Calculated properties

1. ordered GeS0.5Te0.5 (space group Cc): HISS+SOC calculated widest band gap in the vicinity of the Fermi level 0.717 eV, calculated energy gap between occupied and unoccupied states 0.717 eV
2. kutnohorite CaMnC2O6, silver at the calcium position, 1 out of 4: DFT-HSE06 calculated widest band gap in the vicinity of the Fermi level 4.294 eV, calculated energy gap between occupied and unoccupied states 0.000 eV, net spin magnetic moment per cell 19 Bohr magnetons, maximum site-projected spin moment 4.608 Bohr magnetons
3. CdAlSbS (space group R3m), (11-20) surface plane, 8.5 Å thick: DFT-HSE06 mean nearest-neighbour (NN) spacing 2.422 Å, film thickness t from the outermost nuclear positions 7.268 Å, min. internuclear distance 2.216 Å
4. CaPdIn6 (space group P4/mmm): PET-OMat-S (machine-learned potential) mean atomic volume 26.4 A^3/atom
5. TlTaF6 (space group Fm-3m), vanadium at the tantalum position, 1 out of 4: DFT-HSE06 calculated energy gap between occupied and unoccupied states 3.144 eV
6. YbBi2O4I (space group P4/mmm), neutral antisite iodine on the ytterbium sublattice, 32-atom host supercell, chemical potentials taken from the elemental phases: DFT-PBEsol formation energy E_f 8.35 eV
7. Ti2Ta2C3 (space group C2/m): PET-OMAD-S (machine-learned potential) mean atomic volume 11.8 A^3/atom
8. ZrIrP (space group P-62m), (10-10) surface plane, 11.0 Å thick: DFT-PBEsol surface energy 2.34 J/m2
9. Nb4AuSiC2 (space group P-6m2), (11-20) surface plane, 6.3 Å thick: DFT-HSE06 calculated band gap Eg 0.00 eV
10. GeBi2S2Te2 (space group R3m): DFT-HSE06 calculated widest band gap in the vicinity of the Fermi level 1.216 eV, calculated energy gap between occupied and unoccupied states 1.216 eV
11. Ta3Mn (space group P4/mmm), (110) surface plane, 8.8 Å thick: DFT-r2SCAN mean nearest-neighbour (NN) spacing 2.600 Å, film thickness t from the outermost nuclear positions 6.555 Å, min. internuclear distance 2.467 Å
12. Hf3Ta4NbC8 (space group Cm), phosphorus at the carbon position (site 2 of 8), 1 out of 24: BEEF-vdW (remark: doubtful: it includes the strain energy of another functional's geometry) energy of substitution 1.20 eV
13. Nb5Se4 (space group I4/m), sulfur at the selenium position, 1 out of 12: GFN1-xTB (tight binding) DOS near EF (about ±0.4 eV) 1.418 states/eV per atom
14. MgY2CrB (space group P4/mmm): SCAN+rVV10 DOS near EF (about ±0.4 eV) 0.728 states/eV per atom, spin polarization P close to the Fermi level -36.88 %, maximum site-projected spin moment 3.316 Bohr magnetons
15. AgNiTe2 (space group R-3m), magnesium at the silver position, 1 out of 7: DFT-HSE06 energy of substitution -0.94 eV
16. ordered ScSBr0.5I0.5 (space group Pmm2): GLLB-SC hole eff. mass (directional harmonic avg.) 0.546 m₀
17. Sc3Zn2In (space group P4/mmm), tungsten at the scandium position (8-fold site), 1 out of 12: DFT-HSE06 energy of substitution 2.56 eV
18. WCu4Al3 (space group P4/mmm), (110) surface plane, 9.7 Å thick: SOGGA (remark: doubtful: it includes the strain energy of another functional's geometry) surface energy 1.62 J/m2
19. Na2BSO4F3 (space group P-1), N substituting for O (site 2 of 4), 6.25% N: DFT-PBEsol calculated widest band gap in the vicinity of the Fermi level 4.218 eV, calculated energy gap between occupied and unoccupied states 0.926 eV
20. In2Al (space group Fddd), neutral indium-site vacancy (13-fold site), 36-site supercell, μ_In at the In-rich limit: DFT (LDA) (remark: doubtful: it includes the strain energy of another functional's geometry) formation energy E_f 0.67 eV
21. MgAgZn (space group P-6m2), Li substituting for Zn, 1 in 12: r2SCAN+D4 (remark: doubtful: it includes the strain energy of another functional's geometry) energy of substitution -0.10 eV
22. RuIr3 (space group P63/mmc): HSE12s DOS near EF (about ±0.4 eV) 0.923 states/eV per atom
23. TiMn2Pt (space group P4/mmm), neutral platinum-site vacancy, supercell size: 32 atoms: PBEsol+DMFT largest long-lived d-shell local moment in the paramagnetic state 3.143 Bohr magnetons, largest instantaneous d-shell moment m_inst 3.403 Bohr magnetons
24. LiSrMgSiN3 (space group C2/m): DFT-PBEsol mean clamped-ion dielectric constant 4.927, direction-averaged n(0) 2.220